{"formula": "IrAsSe", "sg": "Pmn21", "xc": "r2SCAN+rVV10", "magnetic moment per atom [μB per atom]": 0.00}
{"formula": "Rb2In3Re5O20", "sg": "C2", "xc": "DFT-r2SCAN", "magnetic moment per atom [μB per atom]": 0.00}
{"formula": "Mo2Ni3Si", "sg": "P63/mmc", "xc": "DFT-r2SCAN", "remark": "the magnetic order is undecided", "magnetic moment per atom [μB per atom]": 0.24}
{"formula": "CsZr2N3", "sg": "P-6m2", "xc": "DFT-r2SCAN", "magnetic moment per atom [μB per atom]": 0.00}
{"formula": "Mn11CoP23N", "sg": "P1", "xc": "DFT-r2SCAN", "magnetic moment per atom [μB per atom]": 0.02}
{"formula": "Ti2NS2", "sg": "P-3m1", "xc": "DFT-r2SCAN", "magnetic moment per atom [μB per atom]": 0.00}
{"formula": "NaZnHTe", "sg": "P21/m", "xc": "r2SCAN+rVV10", "magnetic moment per atom [μB per atom]": 0.00}
{"formula": "Y4Bi3S", "sg": "R-3m", "xc": "r2SCAN+rVV10", "magnetic moment per atom [μB per atom]": 0.00}